Computed values

r2SCAN predicts that monoclinic Al<sub>13</sub>Os<sub>4</sub> (C2/m, no. 12) has an elastic constant C<sub>44</sub> of 89.2 GPa, an elastic constant C<sub>55</sub> of 81.9 GPa, an elastic constant C<sub>66</sub> of 77.5 GPa, an elastic constant C<sub>15</sub> of -20.4 GPa, an elastic constant C<sub>25</sub> of -21.6 GPa and an elastic constant C<sub>35</sub> of 31.5 GPa.
r2SCAN gives CaLa8Ir4 (C2/m) an elastic constant C<sub>44</sub> of 18.4 GPa, an elastic constant C<sub>55</sub> of 9.3 GPa, an elastic constant C<sub>66</sub> of 12.2 GPa, an elastic constant C<sub>15</sub> of 1.8 GPa, an elastic constant C<sub>25</sub> of 7.2 GPa and an elastic constant C<sub>35</sub> of 3.0 GPa.
r2SCAN+U predicts that triclinic Ni<sub>2</sub>ZnAsO<sub>6</sub> (P1, no. 1) has an elastic constant C<sub>11</sub> of 334 GPa, an elastic constant C<sub>12</sub> of 154 GPa, an elastic constant C<sub>13</sub> of 118 GPa, an elastic constant C<sub>22</sub> of 321 GPa, an elastic constant C<sub>23</sub> of 112 GPa and an elastic constant C<sub>33</sub> of 289 GPa.
r2SCAN gives tetragonal Al<sub>5</sub>Ni<sub>2</sub>Zr (I4/mmm, no. 139) an elastic constant C<sub>11</sub> of 256 GPa, an elastic constant C<sub>12</sub> of 56.9 GPa, an elastic constant C<sub>13</sub> of 79.6 GPa, an elastic constant C<sub>33</sub> of 235 GPa, an elastic constant C<sub>44</sub> of 106 GPa and an elastic constant C<sub>66</sub> of 89.6 GPa.